First-principles data

compound; system; theory; remark; shortest Ni-Si bond length at the antisite atom [Å]; nearest-neighbour Ni-Ni distance of the antisite atom [Å]; QTAIM charge of the Ni antisite atom [e]; site volume of the Ni antisite atom by Voronoi analysis [Å³]
Ni at a Si site of the [001] Σ5 (210) symmetric tilt grain boundary in C1 (CaF2-type) NiSi₂; lowest-energy configuration, 1.30 nm² per antisite atom; r2SCAN meta-GGA; -; 2.34; 2.47; -0.24; 13.3
Ni substituting for Si at the coincidence interface of Pnma NiSi(010) with two sheets of graphene; most stable site, one antisite atom per 1.13 nm², matched at 4:21 surface cells, rotated by 12.6°, graphene strained by 2.4% and 1%; r²SCAN+rVV10; an idealized interface, with no sites tried inside the graphene; 2.18; 2.40; -0.42; 14.9
Ni_Si substitutional defect at the (101) twin boundary in MnP-type NiSi; lowest-energy configuration, 1.01 nm² per antisite atom; r2SCAN meta-GGA; -; 2.32; 2.34; -0.17; 13.2